Calculated properties

According to PBEsol on HSE06 geometries, the complex formed by titanium on the hafnium site and aluminum on the silicon site in hafnium silicate (HfSiO₄) (space group I4₁/amd) (charge +1, spin 1, about C1 symmetry, nucleus: Ti with 8 O at 1.94 to 2.35 Å, part of the defect, 4.49 Å from the atom with the most spin) (remark: transition-metal guests' couplings missed their lab check; the orbital term is left out, and may be large) has a dipolar hyperfine constant T for ⁴⁷Ti (A∥ = a_iso + 2T) of 0.04 MHz.

According to PBEsol on HSE06 geometries, the complex formed by the hydrogen interstitial and titanium on the hafnium site in ferroelectric orthorhombic hafnium oxide (charge +2, spin 1/2, about C1 symmetry, nucleus: Ti with 7 O at 1.89 to 2.43 Å and 1 H at 2.33 Å, part of the defect, 2.07 Å from the atom with the most spin) (remark: transition-metal guests' couplings missed their lab check; the electron may be partly the host's own; the orbital term is left out, and may be large) has a dipolar hyperfine constant T for ⁴⁷Ti (A∥ = a_iso + 2T) of 0.17 MHz.

According to DD-PBE0 on HSE06 geometries, the complex formed by fluorine on the oxygen site and fluorine on the oxygen site in rutile (titanium dioxide) (charge +1, spin 1/2, about C1 symmetry, nucleus: Ti with 6 O at 1.86 to 2.03 Å, 2.87 Å from the atom with the most spin) (remark: hardly checked against measurements for such a metal; this charge is never the stable one; the orbital term is left out, and may be large) has a dipolar hyperfine constant T for ⁴⁷Ti (A∥ = a_iso + 2T) of -1.54 MHz.

At the hybrid DFT (HSE06) level, the complex formed by the hydrogen interstitial and titanium on the aluminum site in w-aluminum nitride (charge -2, spin 1, about Cs symmetry, nucleus: Ti with 1 H at 1.76 Å and 4 N at 2.11 to 2.19 Å, part of the defect and with the most spin) (remark: transition-metal guests' couplings missed their lab check; the orbital term is left out, and may be large) shows a dipolar hyperfine constant T for ⁴⁷Ti (A∥ = a_iso + 2T) of -1.46 MHz.

At the PBEsol on HSE06 geometries level, titanium on the lanthanum site in hexagonal lanthanum oxide (charge 0, spin 1/2, about Cs symmetry, nucleus: Ti with 4 O at 1.91 to 2.03 Å, part of the defect and with the most spin) (remark: transition-metal guests' couplings missed their lab check; the orbital term is left out, and may be large) shows a dipolar hyperfine constant T for ⁴⁷Ti (A∥ = a_iso + 2T) of 13.2 MHz.